Calculated properties

## Sc2CoSi2 (C2/m), Bi substituting for Si (next to 1 Co, 7 Sc and 1 Si), 8.33% Bi
HSE06 results
N(E) within ~0.4 eV of EF: 0.438 states/eV per atom

## Pd8In2Bi (Cmmm), Sn substituting for In, 1 in 6
HSE06 results
N(E) within ~0.4 eV of EF: 0.203 states/eV per atom

## La₂RhAu₃Zn₄ (P4̄m2), neutral La on the Zn site (LaZn) (site 2 of 3), supercell of 30 atoms
r2SCAN+SOC results
N(E) within ~0.4 eV of EF: 0.590 states/eV per atom

## IrAl₂O₆ (P4₂/mnm), neutral Al on the Ir site (AlIr), supercell of 36 atoms
SCAN results
N(E) within ~0.4 eV of EF: 0.366 states/eV per atom

## B2 CoFe, Nb atom occupying a Co lattice site (NbCo), 1 out of 16
PBEsol results
N(E) within ~0.4 eV of EF: 0.939 states/eV per atom
degree of spin polarisation around EF: -57.51 %
total spin magnetic moment of the cell: 66.9 μB
maximum site-projected spin moment: 2.721 μB

## ScCoTiSi₂ (C2/m), neutral Ti on the Si site (TiSi) (3-fold site), supercell of 30 atoms
r2SCAN+rVV10 results
N(E) within ~0.4 eV of EF: 0.639 states/eV per atom

## NbAu₂ (Cmcm), Cu atom occupying an Au lattice site (CuAu), 1 out of 24
HSE06 results
N(E) within ~0.4 eV of EF: 0.371 states/eV per atom

## Zr₂MoAu (P4/mmm)
r2SCAN results
N(E) within ~0.4 eV of EF: 0.743 states/eV per atom

## TiHf₂C₂N (P3m1), neutral C monovacancy (VC) (next to 3 Hf and 3 Ti), supercell of 24 atoms
HSE06 results
N(E) within ~0.4 eV of EF: 0.203 states/eV per atom

## Ba₃AlSb₂O₉ (P3̄m1), S atom occupying an O lattice site (SO) (next to 2 Sb), 1 out of 18
mBEEF results
N(E) within ~0.4 eV of EF: 0.065 states/eV per atom

## Ni₄Cu₃Al (Pmm2)
HSEsol results
N(E) within ~0.4 eV of EF: 0.467 states/eV per atom

## Mg4La2IrCu (Amm2), neutral Ir-on-Mg antisite (next to 1 Cu, 2 Ir, 5 La and 4 Mg), 24-atom cell
r2SCAN results
N(E) within ~0.4 eV of EF: 0.569 states/eV per atom

## Pt2Cu3 (P42/m)
HSE06 results
N(E) within ~0.4 eV of EF: 0.342 states/eV per atom

## PtCu3Al (R3m), neutral Pt-on-Al antisite, 35-atom cell
r2SCAN results
N(E) within ~0.4 eV of EF: 0.348 states/eV per atom

## NbWMo₂Te₈ (P6̄m2), Sb atom occupying a Te lattice site (SbTe) (site 4 of 4), 1 out of 32
r2SCAN results
remark: doubtful: the cells may differ in a second way, such as a distortion that only some of them made, so their differences needn't come from the stated change
N(E) within ~0.4 eV of EF: 0.379 states/eV per atom

## Mg₂ZrRh (P4mm), neutral Mg monovacancy (VMg) (13-fold site), supercell of 32 atoms
PBEsol results
N(E) within ~0.4 eV of EF: 0.721 states/eV per atom

## TaNbC₂ (P31m), neutral Ta monovacancy (VTa) (3-fold site), supercell of 36 atoms
r2SCAN results
N(E) within ~0.4 eV of EF: 0.391 states/eV per atom

## Cu₂In₃Ga (P4̄m2)
PBEsol results
N(E) within ~0.4 eV of EF: 0.316 states/eV per atom

## VCu₃Ru₅ (Imm2)
r2SCAN results
N(E) within ~0.4 eV of EF: 0.803 states/eV per atom

## PtPdNi₃ (C2/m)
r2SCAN results
N(E) within ~0.4 eV of EF: 1.013 states/eV per atom
degree of spin polarisation around EF: -65.82 %
maximum site-projected spin moment: 0.946 μB

## WIr₂In (P4/mmm)
SOGGA results
N(E) within ~0.4 eV of EF: 0.468 states/eV per atom

## Hf₂Zr₃Se₇Te₃ (P1), As atom occupying a Se lattice site (AsSe) (site 4 of 7), 1 out of 14
HSE06+D3(BJ) results
N(E) within ~0.4 eV of EF: 0.120 states/eV per atom

## Cr₆GaGe (Pm3̄)
PBEsol results
N(E) within ~0.4 eV of EF: 0.708 states/eV per atom

## NaAlSi (P4/nmm)
MS2 results
N(E) within ~0.4 eV of EF: 0.109 states/eV per atom